First-principles data

Nb6InGa [Pm-3], +2.4% uniaxial strain along [111], other dimensions held by r²SCAN (remark: doubtful: the cells may differ in a second way, such as a distortion that only some of them made, so their differences needn't come from the stated change) -> electronic density of states near the Fermi level (within about 0.2 eV) 1.292 states/eV per atom, strain energy per atom 3.445 meV atom⁻¹
intermetallic Ta₂Cr₃Ni [R-3m, rhombohedral] by r²SCAN -> V/N 13 A^3/atom